Calculated properties

PBE+U predicts that V2TlK5O7 (No. 7) has an energy of formation of -2.03 eV/atom. DFT (PBEsol) predicts that Ti2ZrPb3O9 (No. 99) has an energy of formation of -2.46 eV/atom. DFT (PBE) gives Cr4GeS8 (No. 216) (remark: doubtful: the run may have ended in a false, metastable or unconverged electronic or spin state) an energy of formation of -0.63 eV/atom. DFT (LDA) predicts that Pb3SiC2 (No. 156) (remark: doubtful: it includes the strain energy of another functional's geometry) has an energy of formation of 0.60 eV/atom. PW91 gives ordered HfSe0.5Te1.5 (No. 6) an energy of formation of -0.98 eV/atom. DFT (PBE) gives Fe6Mn6Nd2P7 (No. 174) an energy of formation of -0.64 eV/atom. DFT (PBE) gives TaSi3Ge4 (No. 38) an energy of formation of 0.39 eV/atom. DFT (PBEsol) predicts that TaSiC2 (No. 156) (P3m1 chemical order, 25% hetero-pairs) has an energy of formation of 0.02 eV/atom. LAK predicts that cubic perovskite lead hafnate (remark: doubtful: it includes the strain energy of another functional's geometry) has an energy of formation of -2.92 eV/atom. MACE-MPA-0 (machine-learned potential) gives Ag8O3S (No. 111) (remark: doubtful: it relaxed to a cell whose proportions differ from the given one's by over 8%) an energy of formation of -0.17 eV/atom. PET-MAD-S 1.6 (machine-learned potential) gives Ga2InB2N5 (No. 119) an energy of formation of -0.40 eV/atom. DFT (PBEsol) gives ordered AgTa0.5Nb0.5O3 (No. 146) (remark: doubtful: it includes the strain energy of another functional's geometry) an energy of formation of -1.93 eV/atom.